DFT results

According to PBEsol+DMFT, monoclinic V4C2AsP3 (Pm) has a maximum dynamically screened moment of a d shell in the paramagnetic state of 0.113 μ_B, a largest instantaneous d-shell magnetic moment of 1.774 μ_B and a quasi-particle mass in units of the bare band mass of 1.138.
According to PBEsol+DMFT, hexagonal FeGe (P6/mmm) (-3.6% uniaxial strain along [1-100]) has a maximum dynamically screened moment of a d shell in the paramagnetic state of 1.512 μ_B and a largest instantaneous d-shell magnetic moment of 2.133 μ_B.
According to PBEsol+DMFT, rhombohedral V2CAl (R-3m) has a maximum dynamically screened moment of a d shell in the paramagnetic state of 0.207 μ_B, a largest instantaneous d-shell magnetic moment of 1.801 μ_B and a quasi-particle mass in units of the bare band mass of 1.249.
According to PBEsol+DMFT, orthorhombic MoW3Ir2Ni2 (Fmm2) has a maximum dynamically screened moment of a d shell in the paramagnetic state of 0.116 μ_B, a largest instantaneous d-shell magnetic moment of 1.737 μ_B and a quasi-particle mass in units of the bare band mass of 1.166.
According to PBEsol+DMFT, orthorhombic Ti3RuPt2Fe3Al3 (Imm2) has a maximum dynamically screened moment of a d shell in the paramagnetic state of 0.469 μ_B, a largest instantaneous d-shell magnetic moment of 1.711 μ_B and a quasi-particle mass in units of the bare band mass of 1.628.
At the PBEsol+DMFT level, tetragonal Fe2Rh6Al3Ga (I4mm) shows a maximum dynamically screened moment of a d shell in the paramagnetic state of 2.976 μ_B and a largest instantaneous d-shell magnetic moment of 3.101 μ_B.
According to PBEsol+DMFT, α-titanium(III) oxide has a maximum dynamically screened moment of a d shell in the paramagnetic state of 0.166 μ_B, a largest instantaneous d-shell magnetic moment of 1.329 μ_B and a quasi-particle mass in units of the bare band mass of 1.359.
At the PBEsol+DMFT level, tetragonal Ta4Mn (I4/m) shows a maximum dynamically screened moment of a d shell in the paramagnetic state of 0.098 μ_B, a largest instantaneous d-shell magnetic moment of 1.829 μ_B and a quasi-particle mass in units of the bare band mass of 1.048.
According to PBEsol+DMFT, cubic Cr2MoCo (Fm-3m) has a maximum dynamically screened moment of a d shell in the paramagnetic state of 0.805 μ_B, a largest instantaneous d-shell magnetic moment of 2.159 μ_B and a quasi-particle mass in units of the bare band mass of 2.096.
At the PBEsol+DMFT level, cubic ScPdAs (F-43m) shows a maximum dynamically screened moment of a d shell in the paramagnetic state of 0.000 μ_B and a largest instantaneous d-shell magnetic moment of 0.777 μ_B.
According to PBEsol+DMFT, MgCu2-type YNi2 has a maximum dynamically screened moment of a d shell in the paramagnetic state of 0.039 μ_B, a largest instantaneous d-shell magnetic moment of 1.020 μ_B and a quasi-particle mass in units of the bare band mass of 1.237.
At the PBEsol+DMFT level, orthorhombic Zr2CoIr3In2 (C222) shows a maximum dynamically screened moment of a d shell in the paramagnetic state of 0.410 μ_B, a largest instantaneous d-shell magnetic moment of 1.487 μ_B and a quasi-particle mass in units of the bare band mass of 1.381.